Relaxed structures from a DFT study of Fe on Al's site in GaAl7N8 (Cm)

They can include metastable forms and reference structures, such as a clean host or a free molecule. Learned potentials proposed many of the starting structures, and made any amorphous part.

A periodic cell (Al27FeGa4N32, charge -2, net moment 3 μB), relaxed in DD-RSH-CAM:
64
Lattice="-5.0094 -6.2314 -5.3961 5.0094 -6.2314 5.3961 -5.0098 -6.2314 5.3975" pbc="T T T"
Al -5.012 -7.783 -2.689
N -4.379 -9.346 -1.836
Al -2.47 -9.331 -1.818
N -4.753 -6.23 -1.785
Fe -2.628 -6.235 -1.819
Al -2.471 -3.129 -1.817
Ga -10.007 -12.461 0.007
Al -5.005 -12.461 0.002
N -1.944 -12.462 0.001
N -6.961 -9.323 -0.023
Ga -5.014 -9.342 -0.003
N -1.897 -9.345 0.003
Ga -0.014 -6.23 -0.008
N -1.896 -3.115 0.003
N -1.889 -6.23 0.197
Al -7.496 -10.89 0.919
N -4.38 -10.938 0.899
Al -2.502 -10.895 0.895
N 0.614 -10.871 0.92
N -4.401 -7.762 0.937
Al -2.493 -7.776 0.916
N 0.623 -7.833 0.932
Al -2.493 -4.683 0.916
N 0.623 -4.627 0.933
N 0.614 -1.588 0.919
N -6.816 -14.196 2.591
N -6.817 -10.73 2.592
N -1.925 -14.055 2.673
Al -5.003 -14.018 2.696
Al -5.004 -10.905 2.696
N -1.925 -10.868 2.672
Al -0.004 -10.908 2.708
Al -5.011 -7.79 2.711
N -1.896 -7.807 2.731
Al 0.001 -7.798 2.701
N -1.896 -4.653 2.731
Al 0.001 -4.662 2.701
N -4.404 -15.589 3.61
Al -2.517 -15.572 3.593
N -4.345 -12.462 3.558
Al -2.409 -12.461 3.598
Al -2.517 -9.352 3.593
N -4.404 -9.334 3.609
N 0.63 -9.345 3.56
N -4.377 -6.23 3.561
Al -2.478 -6.23 3.595
N 0.588 -6.23 3.592
Al 2.495 -6.23 3.601
Al -4.999 -15.575 5.403
Al -0.012 -12.46 5.407
N -1.952 -9.368 5.372
Al -4.999 -9.348 5.403
Ga -0.004 -9.349 5.393
N -1.9 -6.23 5.395
N -1.936 -12.462 5.451
Al -2.505 -14.022 6.321
Al -2.505 -10.901 6.32
N 0.608 -10.928 6.335
Al -2.487 -7.802 6.314
N 0.629 -7.754 6.295
Al 2.507 -7.797 6.292
N -1.898 -13.99 8.117
N -1.899 -10.934 8.117
Al -0.002 -10.902 8.108

A periodic cell (Al27FeGa4N32, charge -3, net moment 2 μB), relaxed in DD-RSH-CAM:
64
Lattice="-5.0094 -6.2314 -5.3961 5.0094 -6.2314 5.3961 -5.0098 -6.2314 5.3975" pbc="T T T"
Ga -4.997 -6.229 -5.378
Al -4.912 -7.747 -2.65
Fe -2.683 -6.501 -1.973
Al -7.475 -9.359 -1.777
N -4.45 -9.407 -1.832
Al -2.527 -9.215 -1.769
Al -2.483 -3.128 -1.805
N -4.724 -6.14 -1.732
N -1.941 -12.455 0.002
N -6.98 -9.368 0.029
Ga -5.038 -9.358 0.009
N -1.871 -9.373 0.019
N -1.908 -3.12 0.002
Al -0.006 -3.136 -0.007
N -1.906 -6.196 0.106
Al -2.532 -7.766 0.794
N -4.374 -10.943 0.913
Al -2.493 -10.893 0.902
N 0.589 -10.859 0.925
N -4.44 -7.759 0.948
N 0.62 -7.821 0.919
Al -2.507 -4.68 0.898
N 0.619 -4.636 0.922
N 0.554 -1.622 0.891
Al -7.526 -11.011 1.001
N -6.654 -14.247 2.555
Al -4.883 -14.037 2.681
N -1.886 -14.039 2.709
Al -5.002 -10.913 2.705
N -1.935 -10.86 2.689
Al -0.032 -10.87 2.705
N -6.824 -10.778 2.677
Al -5.017 -7.785 2.722
N -1.917 -7.799 2.666
Al -0.019 -7.789 2.679
N -1.908 -4.668 2.697
Al -0.018 -4.69 2.684
N -4.346 -15.596 3.623
N -4.318 -12.461 3.56
Al -2.398 -12.451 3.617
N -4.411 -9.338 3.602
Al -2.525 -9.321 3.592
N 0.615 -9.322 3.558
N -4.387 -6.218 3.563
Al -2.483 -6.237 3.564
N 0.598 -6.242 3.575
Al 2.498 -6.212 3.598
N -1.856 -6.231 5.327
Al -4.99 -15.575 5.398
Ga -5.029 -12.456 5.374
Al -0.037 -12.442 5.444
N -1.974 -9.325 5.379
Ga -0.029 -9.321 5.404
Al 0.027 -6.232 5.383
N -1.944 -12.454 5.469
Al -2.507 -14.035 6.33
Al -2.507 -10.865 6.336
N 0.595 -10.908 6.347
Al 2.563 -7.794 6.304
N 0.693 -7.748 6.276
Al -2.53 -7.69 6.381
N -1.904 -13.993 8.129
N -1.917 -10.896 8.137
Al -0.02 -10.873 8.123

A periodic cell (Al27FeGa4N32, charge +2, net moment 1 μB), relaxed in DD-RSH-CAM with forces of up to 0.14 eV/Å left:
64
Lattice="-5.0094 -6.2314 -5.3961 5.0094 -6.2314 5.3961 -5.0098 -6.2314 5.3975" pbc="T T T"
Al -5.018 -7.839 -2.722
N -4.393 -9.35 -1.833
Al -2.52 -9.4 -1.767
N -4.454 -6.23 -1.788
Fe -2.481 -6.23 -1.797
Al -4.998 -12.461 0.005
Ga -5.021 -9.353 0.004
N -6.965 -9.346 0.004
N -1.908 -9.348 0.005
N -1.908 -3.112 0.005
N -1.941 -6.23 0.066
Al -7.542 -10.912 0.838
N -4.392 -10.932 0.922
Al -2.495 -10.915 0.901
N 0.608 -10.876 0.917
Al -2.533 -7.851 0.942
N -4.404 -7.769 0.928
N 0.607 -7.82 0.921
Al -2.533 -4.609 0.942
N 0.607 -4.64 0.921
N 0.608 -1.584 0.917
N -6.879 -14.072 2.663
Al -4.926 -14.02 2.699
N -1.897 -14.02 2.706
N -6.879 -10.851 2.663
Al -4.926 -10.902 2.699
N -1.896 -10.904 2.706
Al -0.008 -10.853 2.674
Al -5.004 -7.786 2.713
N -1.897 -7.794 2.703
Al 0.002 -7.78 2.701
N -1.897 -4.666 2.704
Al 0.002 -4.68 2.701
N -4.416 -15.574 3.601
Al -2.51 -15.577 3.601
N -4.384 -12.461 3.565
Al -2.473 -12.462 3.606
N -4.416 -9.349 3.601
Al -2.51 -9.347 3.601
N 0.617 -9.341 3.563
Al 2.49 -9.291 3.629
N -4.392 -6.23 3.563
Al -2.5 -6.23 3.579
N 0.587 -6.23 3.598
Al 2.486 -6.23 3.595
Al -5.005 -15.576 5.4
Ga -4.939 -12.462 5.404
N -1.9 -12.462 5.408
Al -5.005 -9.347 5.399
N -1.955 -9.346 5.399
Ga -0.012 -9.339 5.4
N -1.906 -6.23 5.386
N 3.051 -6.23 5.389
Ga 4.992 -6.23 5.387
Al -0.009 -12.462 5.472
Al -2.533 -7.78 6.233
Al -2.505 -14.025 6.308
Al -2.505 -10.899 6.308
N 0.605 -10.922 6.324
N 0.617 -7.759 6.318
Al 2.514 -7.777 6.297
N -1.896 -14.019 8.097
N -1.896 -10.904 8.098
Al 0.005 -10.905 8.109
